Task: estimate the DFT-r2SCAN result for a dilute Br solute in HfAl4C4 (space group P-3m1).
Answer: enthalpy of solution of Br substituting for C 0.88 eV, ΔH_sol(Br on C site) at saturation 2.42 eV and change in supercell volume on replacing one carbon atom with bromine 13.9 Å³